First-principles data

Q: What does HISS give for a missing As atom with added F near the Al2O3-on-Ga-terminated-GaAs(001) interface (1.7 Å beneath interface 1 in GaAs, upper cation-terminated (001) GaAs–Al2O3 interface) (remark: one site in one model; the defect moves or rebonds away from this site; includes a wider rearrangement of the stack; a lower state of another sort isn't counted; not checked against measurements)?
A: The E_b(F) at constant q = +1 (vs. free F atom, E_b > 0 means bound) is 4.31 eV and the E_b vs. free F atom (E_F = E_V of GaAs, positive when bound) is 5.23 eV.

Task: estimate the DFT (r2SCAN) result for nitrogen on oxygen's site with extra fluorine near the interface of amorphous SiO2 on amorphous InGaZnO4, model 2 (in the amorphous InGaZnO4, 1.5 Å away from interface 1) (remark: one site in one model; includes a wider rearrangement of the stack; an unsure charge correction; its depth differs with its charge; not checked against measurements).
Answer: fluorine binding energy (positive when bound, relative to the free atom) for E_F at the top of the valence band of amorphous InGaZnO4 3.21 eV and detachment energy of fluorine as a free atom when the Fermi level lies at midgap of amorphous InGaZnO4 3.96 eV

Task: estimate the HISS result for the Si_2Ge≡Ge• dangling bond with added F, near the SiO2/relaxed Si0.75Ge0.25(001) interface (distance from interface 1 into the Si0.75Ge0.25: 1.4 Å) (remark: one site in one model; the site was built around H, so may be tight; a lower structure may be missing; not checked against measurements).
Answer: E_b(F) at constant q = 0 (vs. free F atom, E_b > 0 means bound) 4.57 eV, E_b vs. free F atom (E_F = E_V of Si0.75Ge0.25, positive when bound) 4.29 eV, fluorine binding energy referenced to the isolated atom (Fermi energy at the center of the Si0.75Ge0.25 bandgap, positive if favorable) 4.57 eV and E_b vs. free F atom (E_F = E_c of Si0.75Ge0.25, > 0 if bound) 4.39 eV

Q: What does DFT (r2SCAN) give for Al_Ga-F complex near the a-HfO2/a-InGaZnO4 interface (in the amorphous InGaZnO4, 1.0 Å away from interface 1) (remark: one site in one model; not checked against measurements)?
A: The dissociation energy for release of a free F atom, E_F = E_CBM of a-InGaZnO4 is 3.08 eV.

Q: What does DFT (r2SCAN) give for a Si dangling bond (backed by two C and one N) with added F near the interface of nitrided SiO2 on 4H-SiC(11-20) (0.7 Å into the 4H-SiC from interface 2) (remark: one site in one model; the site was built around H, so may be tight; a lower structure may be missing; not checked against measurements)?
A: The E_b(F) at constant q = 0 (vs. free F atom, E_b > 0 means bound) is 6.65 eV, the binding energy relative to an isolated F atom (positive if bound) with the Fermi level at the 4H-SiC valence band maximum is 5.72 eV, the binding energy with respect to free atomic fluorine for a mid-gap Fermi level in 4H-SiC (positive means favourable) is 6.65 eV and the E_b vs. free F atom (E_F = E_c of 4H-SiC, > 0 if bound) is 6.43 eV.

Task: estimate the hybrid DFT (HSE06) result for an O vacancy with added F near the interface of amorphous HfO2 on amorphous Al2O3 (0.9 Å into the amorphous HfO2 from interface 1) (remark: one site in one model; a nearby site is lower; a lower state of another sort isn't counted; not checked against measurements).
Answer: E_b(F) at constant q = +1 (vs. free F atom, E_b > 0 means bound) 7.11 eV

Task: estimate the DFT (r2SCAN) result for the arsenic vacancy with added fluorine near the interface of pseudomorphic In0.5Ga0.5As on InP(001) (distance from interface 1 into the In0.5Ga0.5As: 0.8 Å) (remark: one site in one model; its depth differs with its charge; not checked against measurements).
Answer: E_b(F) at constant q = 0 (vs. free F atom, E_b > 0 means bound) 5.40 eV, E_b vs. free F atom (E_F = E_V of In0.5Ga0.5As, positive when bound) 4.95 eV, fluorine binding energy referenced to the isolated atom (Fermi energy at the center of the In0.5Ga0.5As bandgap, positive if favorable) 5.05 eV and E_b vs. free F atom (E_F = E_c of In0.5Ga0.5As, > 0 if bound) 5.14 eV

Q: What does DFT (r2SCAN) give for V_O + F near the interface of amorphous SiO2 on beta-Ga2O3(-201) (interface 1, 1.0 Å deep in β-Ga2O3) (remark: one site in one model; not checked against measurements)?
A: The E_b(F) at constant q = +1 (vs. free F atom, E_b > 0 means bound) is 6.95 eV, the binding energy (positive if bound) relative to a free F atom (Fermi level at the VBM of β-Ga2O3) is 3.92 eV, the binding energy (positive if bound) relative to a free F atom (Fermi level at mid-gap of β-Ga2O3) is 5.43 eV and the binding energy (positive if bound) relative to a free F atom (Fermi level at the CBM of β-Ga2O3) is 6.47 eV.

Q: What does hybrid DFT (HSE06) give for an O vacancy with added F near the interface of amorphous ZrO2 on amorphous Al2O3 (1.8 Å into the amorphous ZrO2 from interface 1) (remark: one site in one model; a lower structure may be missing; not checked against measurements)?
A: The fluorine binding energy (positive when bound, relative to the free atom) for E_F at the top of the valence band of amorphous ZrO2 is 1.82 eV and the detachment energy of fluorine as a free atom when the Fermi level lies at midgap of amorphous ZrO2 is 4.35 eV.